| crystal | symmetry | system | method | remark | energy of substitution [eV] |
|---|---|---|---|---|---|
| Au5Sn | R32 | Nb substituting for Au (next to 10 Au and 2 Sn), 1 in 20 | r2SCAN+rVV10 | doubtful: it includes the strain energy of another functional's geometry | 0.19 |
| CaYRhPd | F-43m | Ni substituting for Pd, 1 in 8 | MACE-MPA-0 (machine-learned potential) | - | 1.24 |
| Bi2PdSrO6 | R3 | point defect Cu_Pd, 1 in 4 | DFT-PBEsol | - | 0.86 |
| NbZr2Si2 | P4/mbm | point defect W_Nb, 1 in 6 | DFT-r2SCAN | - | 0.70 |
| IrTaSi | Pnma | point defect Nb_Ta, 1 in 8 | DFT-HSE06 | doubtful: it includes the strain energy of another functional's geometry | -0.16 |
| D022 tantalum trialuminide | - | point defect Ni_Ta, 1 in 9 | DFT-HSE06 | - | 1.18 |
| AlWC2 | P3m1 | point defect B_C (next to 1 Al and 3 W), 1 in 18 | DFT-PBEsol | - | 0.54 |
| Mo3TaS7Se | P3m1 | point defect As_S (site 3 of 7), 1 in 28 | r2SCAN+D3(BJ) | - | 2.54 |
| Al2In2PSb3 | P1 | point defect Sn_Sb (site 2 of 3), 1 in 12 | DFT (LDA) | doubtful: it includes the strain energy of another functional's geometry | 0.91 |
| Ag2Ga2Se3Te | C2 | S substituting for Se (site 1 of 2), 1 in 12 | DFT (LDA) | doubtful: it includes the strain energy of another functional's geometry | -0.42 |
| CdSc2Se4 | I4_1/amd | point defect Ti_Sc, 1 in 8 | DFT-HSE06 | - | 1.64 |
| Ag5Pd4 | C2/m | point defect Pt_Pd (next to 8 Ag and 4 Pd), 1 in 16 | DFT-PBEsol | - | 0.19 |
| Ge6Si3C | I-4m2 | point defect Sn_C, 1 in 5 | DFT (LDA) | doubtful: it includes the strain energy of another functional's geometry | -3.18 |
| RhIr3Y2 | R-3m | point defect Co_Rh, 1 in 4 | DFT (LDA) | doubtful: it includes the strain energy of another functional's geometry | 0.50 |
| Ga3NiPt4Y2 | C222 | point defect Al_Pt (site 2 of 3), 1 in 12 | DFT-r2SCAN | - | 1.00 |
| FeGa | R-3m | Au substituting for Fe (site 1 of 3), 1 in 13 | DFT-PBEsol | - | 1.85 |
| Pt2Ge | P31m | point defect Co_Ge (site 1 of 2), 1 in 9 | DFT-r2SCAN | doubtful | 1.75 |
| magnesium orthosilicate | P-3m1 | point defect Pd_Si, 1 in 6 | r2SCAN+D3(BJ) | - | 9.94 |
| Al6C3N2 | R-3m | F substituting for N, 1 in 8 | DFT-PBEsol | - | 0.13 |
| HgAg2SiSe3Te | Cm | point defect Br_Se (site 2 of 2), 1 in 12 | PET-OMAD-S (machine-learned potential) | - | -0.05 |
| Al3P2As | P2_1 | point defect Si_P (site 2 of 2), 1 in 16 | r2SCAN+D3(BJ)-ATM | - | 2.93 |
| L12 TiAl3 | Pm-3m | Nb substituting for Al, 1 in 24 | DFT-r2SCAN | - | -0.06 |
| AgPdSrSi2 | I-4m2 | point defect Ba_Sr, 1 in 5 | PET-OMAD-S (machine-learned potential) | - | 0.50 |
| AlInLa | P31m | point defect Ge_In, 1 in 9 | DFT-r2SCAN | - | 0.22 |
| chromium tetraboride | Immm | point defect O_B, 1 in 24 | DFT-PBEsol | - | 1.63 |
| Zn7MgSe2Te6 | Cm | point defect Cu_Zn (site 6 of 7), 1 in 14 | DFT-HSE06 | - | 1.68 |
| Zn4Y3Sr | P4/mmm | point defect Zr_Sr, 1 in 4 | PET-OMat-S (machine-learned potential) | - | -0.10 |
| Pd3PtSr2 | R-3m | point defect Ni_Pt, 1 in 4 | SevenNet-l3i5 (machine-learned potential) | - | 1.32 |
| Ga2PdCa5 | Fmmm | point defect In_Ga, 1 in 8 | DFT-r2SCAN | doubtful: it includes the strain energy of another functional's geometry | 0.16 |
| Cu2GeS2Te | Imm2 | point defect As_S, 1 in 10 | DFT-PBEsol | - | 1.15 |
| ReMo2NbS8 | Pmm2 | point defect F_S (next to 1 Mo and 2 Nb), 1 in 16 | r2SCAN+D3(BJ)-ATM | - | -2.12 |
| c-Zr3N4 | I-43d | Ca substituting for Zr, 1 in 12 | rSCAN | doubtful: it includes the strain energy of another functional's geometry | 4.21 |